First-principles data

gaseous NbO(OH)2⁺ (singlet, cation of: dihydroxooxoniobium) was studied in ωB97X-D3(BJ), where its shortest centre–ligand Nb–O bond distance equals 1.658 angstrom, its max. central atom-ligand distance d(Nb-O) equals 1.835 angstrom, its min ∠O-Nb-O equals 109 degrees and its widest O–Nb–O angle equals 112 degrees.
monolayer NbOCl2 in the NbOI2 structure (relaxed from a polar start) was studied in r2SCAN+rVV10 (remark: not checked against measurements), where its smallest Nb-O separation for Nb atoms having 6 neighbors equals 1.82 angstrom, its longest Nb–O contact around Nb in 6-fold coordination equals 2.05 angstrom, its smallest Nb-Cl separation for Nb atoms having 6 neighbors equals 2.44 angstrom and its longest Nb–Cl contact around Nb in 6-fold coordination equals 2.53 angstrom.
Within PBE0-D3(BJ), gaseous NbO(OMe)3 is found to have a shortest Nb-O bond length (center to ligand) of 1.699 angstrom, a longest Nb–O distance from central atom to ligand of 1.890 angstrom, an IAO atomic charge at the Nb centre of 1.72 e and an atoms-in-molecules (AIM) charge of the central Nb atom of 2.72 e.
gaseous NbO(OMe) (name: methoxooxoniobium) was studied in ωB97X-D3(BJ), where its shortest centre–ligand Nb–O bond distance equals 1.694 angstrom, its max. central atom-ligand distance d(Nb-O) equals 1.894 angstrom and its θ(O–Nb–O) equals 119 degrees.